Simulation summary

h-BN, (H<sub>i</sub> + V<sub>B</sub>) complex, at the measured lattice, charge 0, spin 1, about C2v symmetry, nucleus: N with 1 H at 1.02 Å and 2 B at 1.42 Å, 2.76 Å from the atom with the most spin
functional: r2SCAN on HSE06 geometries
remark: in a test radical the isotropic part was over 25% off the all-electron value
isotropic part of the nitrogen-14 hyperfine tensor: 7.25 MHz
¹⁴N dipolar HFCC A<sub>dip</sub> (A∥ = A<sub>iso</sub> + 2A_dip): 2.38 MHz

beta-Si3N4 [P63/m], C on Si's site, charge -1, spin 1/2, about C1 symmetry, nucleus: N with 1 C at 1.44 Å and 2 Si at 1.75 to 1.76 Å, 1.44 Å from the atom with the most spin
functional: DD-PBE0 on HSE06 geometries
remark: this charge is never the stable one
isotropic part of the nitrogen-14 hyperfine tensor: -4.26 MHz
¹⁴N dipolar HFCC A<sub>dip</sub> (A∥ = A<sub>iso</sub> + 2A_dip): 2.77 MHz
¹⁴N nuclear quadrupole coupling constant: -3.50 MHz
spin density integrated over the atom's Voronoi cell: 0.053 electrons

Si2N2O [Cmc21], vacancy of O next to a vacancy of O, charge -1, spin 1/2, about Cs symmetry, nucleus: N with 3 Si at 1.72 to 1.80 Å, 4.36 Å from the atom with the most spin, mean of 2 alike
functional: DD-PBE0 on HSE06 geometries
isotropic part of the nitrogen-14 hyperfine tensor: 17.4 MHz
¹⁴N dipolar HFCC A<sub>dip</sub> (A∥ = A<sub>iso</sub> + 2A_dip): 0.89 MHz
¹⁴N nuclear quadrupole coupling constant: -2.27 MHz
spin density integrated over the atom's Voronoi cell: 0.025 electrons

GaN, Ga<sub>N</sub> center, charge +1, spin 3/2, about C3v symmetry, nucleus: N with 4 Ga at 1.92 to 1.96 Å, 3.26 Å from the atom with the most spin, mean of 9 alike
functional: r2SCAN on HSE06 geometries
remark: in a test radical the isotropic part was over 25% off the all-electron value
isotropic part of the nitrogen-14 hyperfine tensor: 5.96 MHz
¹⁴N dipolar HFCC A<sub>dip</sub> (A∥ = A<sub>iso</sub> + 2A_dip): 1.38 MHz

AlN, C<sub>N</sub> center, charge +2, spin 1/2, about Cs symmetry, nucleus: N with 1 C at 1.59 Å and 3 Al at 1.81 to 2.01 Å, 1.59 Å from the atom with the most spin
functional: DD-PBE0 on HSE06 geometries
remark: this charge is never the stable one; the ground state is unsure
isotropic part of the nitrogen-14 hyperfine tensor: 1.71 MHz
¹⁴N dipolar HFCC A<sub>dip</sub> (A∥ = A<sub>iso</sub> + 2A_dip): 5.50 MHz
¹⁴N nuclear quadrupole coupling constant: 4.50 MHz
spin density integrated over the atom's Voronoi cell: 0.091 electrons

monoclinic InGaZnO<sub>4</sub> [P2/m], (N<sub>O</sub> + Al<sub>Ga</sub>) complex, Ga and Zn ordered in rows, charge +2, spin 1/2, on the O site with 2 Ga and 2 Zn at a mean 1.99 Å, about Cs symmetry, nucleus: N with 1 O at 1.37 Å, 1 Al at 1.85 Å and 2 Zn at 2.11 to 2.12 Å, part of the defect and with the most spin
functional: DD-PBE0 on HSE06 geometries
isotropic part of the nitrogen-14 hyperfine tensor: 17.6 MHz
¹⁴N dipolar HFCC A<sub>dip</sub> (A∥ = A<sub>iso</sub> + 2A_dip): 28.2 MHz
¹⁴N nuclear quadrupole coupling constant: -6.44 MHz
spin density integrated over the atom's Voronoi cell: 0.520 electrons

polar orthorhombic HfO<sub>2</sub> [Pca2<sub>1</sub>], N<sub>O</sub> center, charge +2, spin 1/2, on the O site with 3 Hf at a mean 2.10 Å, about C1 symmetry, nucleus: N with 1 O at 1.39 Å and 2 Hf at 2.10 to 2.20 Å, part of the defect and with the most spin
functional: PBEsol on HSE06 geometries
remark: the electron may be partly the host's own
isotropic part of the nitrogen-14 hyperfine tensor: 18.6 MHz
¹⁴N dipolar HFCC A<sub>dip</sub> (A∥ = A<sub>iso</sub> + 2A_dip): 34.8 MHz
¹⁴N nuclear quadrupole coupling constant: -6.59 MHz
spin density integrated over the atom's Voronoi cell: 0.682 electrons

4H-SiC [P6<sub>3</sub>mc], (O<sub>C</sub> + N<sub>C</sub>) complex, 4H polytype, charge 0, spin 1/2, on the hexagonal site of C and the quasi-cubic site of C, about Cs symmetry, nucleus: N with 3 Si at 1.78 to 1.79 Å, part of the defect, 2.73 Å from the atom with the most spin
functional: DD-PBE0 on HSE06 geometries
remark: this charge is never the stable one
isotropic part of the nitrogen-14 hyperfine tensor: 33.7 MHz
¹⁴N dipolar HFCC A<sub>dip</sub> (A∥ = A<sub>iso</sub> + 2A_dip): 2.69 MHz
¹⁴N nuclear quadrupole coupling constant: -2.05 MHz
spin density integrated over the atom's Voronoi cell: 0.076 electrons